Simulation summary

CoMn3ZrSc in Amm2
functional: r2SCAN meta-GGA
density: 6.41 g/cm3
formation energy with respect to competing phases: 34 meV/atom
cohesive energy of the solid: 4.20 eV per atom
total DOS at the Fermi energy: 0.79 per eV per atom

GaAuSiO5 in C2/m
functional: r2SCAN meta-GGA
density: 6.73 g/cm3
formation energy with respect to competing phases: 62 meV/atom
cohesive energy of the solid: 4.91 eV per atom